{"formula": "4H-SiC", "sg": "P63mc", "case": "C on Si's site next to Sc on Si's site, 4H polytype, charge 0, spin 1/2, on the hexagonal site of Si and the quasi-cubic site of Si, about Cs symmetry, nucleus: C with 4 Si at 1.88 to 1.89 Å, 2.93 Å from the atom with the most spin", "xc": "PBEsol on HSE06 geometries", "isotropic ¹³C hyperfine coupling constant [MHz]": 10.0, "b(¹³C) (where A∥ = a + 2b) [MHz]": 4.51, "N↑ − N↓ in the atom's Voronoi cell [electrons]": 0.042}